Calculated properties

Crystal  Symmetry  Theory  Volume [Å³/atom]
RhSbTa6  P-4m2, #115  PBEsol  17.4
CdNa2Se4Sn  I-42m, #121  r²SCAN  25.5
Mg4PtCu  I422  PET-OMat-S (machine-learned potential)  18.4
In2GaAlS6  C2/c  PBEsol  22.5